Calculated properties

Q: What does PET-OMAD-S (machine-learned potential) give for SnZrPb₂O₆ (#99) (-1.2% uniaxial strain along [001])?
A: The energy relative to the unstrained structure is 1.131 meV atom⁻¹ and the uniaxial stress (tension positive) is -2.201 GPa.

Task: estimate the rigid-ion Morse (force field) result for TiSnSr₂O₆ (#225) (+1.2% uniaxial strain along [110]).
Answer: energy relative to the unstrained structure 1.350 meV atom⁻¹ and uniaxial stress (tension positive) 2.818 GPa

Q: What does PET-OMat-S (machine-learned potential) give for Sr₅Si₃ (#140) (+1% biaxial strain in the (001) plane)?
A: The energy relative to the unstrained structure is 1.032 meV atom⁻¹ and the mean in-plane stress σ∥ (positive = tensile) is 0.535 GPa.

Task: estimate the GGA-PBEsol result for 14H-SiC (P3m1) (+0.8% uniaxial strain along [1-100]).
Answer: energy relative to the unstrained structure 0.932 meV atom⁻¹ and uniaxial stress (tension positive) 3.669 GPa

Q: What does MACE-MPA-0 (machine-learned potential) give for MnS (#166) (-0.8% uniaxial strain along [0001])?
A: The energy relative to the unstrained structure is 0.253 meV atom⁻¹ and the uniaxial stress (tension positive) is -0.606 GPa.

Q: What does PET-MAD-S 1.6 (machine-learned potential) give for Ge₂N₂O (#36) (-1% biaxial strain in the (100) plane)?
A: The energy relative to the unstrained structure is 1.833 meV atom⁻¹ and the mean in-plane stress σ∥ (positive = tensile) is -2.035 GPa.

Task: estimate the GGA-PBEsol result for TiBaO₃ (#38) (-0.8% biaxial strain in the (001) plane).
Answer: energy relative to the unstrained structure 1.997 meV atom⁻¹ and mean in-plane stress σ∥ (positive = tensile) -2.906 GPa

Q: What does PET-OMat-S (machine-learned potential) give for NiPt₂ZrSi₄ (#6) (+2.4% uniaxial strain along [001], other dimensions held)?
A: The energy relative to the unstrained structure is 5.196 meV atom⁻¹ and the uniaxial stress (tension positive) is 4.214 GPa.